## O vacancy near the amorphous Y$_{2}$O$_{3}$/amorphous SiO$_{2}$ interface, interface 1, depth 4.3 Å into a-Y$_{2}$O$_{3}$, 3 yttrium neighbors
DFT-r2SCAN results
remark: one site in one model; the glass itself may hold the carrier; the same calculation in HSE06 missed its lab check
(+1/0) charge transition level above the VBM of amorphous Y$_{2}$O$_{3}$: 3.64 eV